Simulation summary

We ran r²SCAN on AlRhNiHf in F-43m and found that its reflectance (450 nm) is 42 %, its reflectance (550 nm) is 37 %, its reflectance (633 nm) is 39 % and its reflectance (650 nm) is 40 %.